Computed values

tetragonal Mg2AgH (I-4m2) was studied in r2SCAN, where its heat of formation equals -0.1 eV/atom.

α-zirconium diiodide was studied in r2SCAN+rVV10, where its heat of formation equals -1.0 eV/atom. In the lab, ZrI2 (phase not stated) shows a formation enthalpy of -259.41 kJ/mol (298 K).

Within r2SCAN, RaNH (I4mm) is found to have a heat of formation of -0.6 eV/atom.

schafarzikite-type MgSb2O4 was studied in r2SCAN+rVV10, where its heat of formation equals -2.0 eV/atom.

tetragonal Rb2SrTa2O7 (I4/mmm) was studied in r2SCAN, where its heat of formation equals -3.0 eV/atom.

Within r2SCAN, tetragonal Na4CuAu (I422) is found to have a heat of formation of -0.1 eV/atom.

monoclinic CuTe2Cl (P21/c) was studied in r2SCAN+rVV10, where its heat of formation equals -0.4 eV/atom.

Within r2SCAN, TlAgHfTe3 (Cmc21) is found to have a heat of formation of -0.6 eV/atom.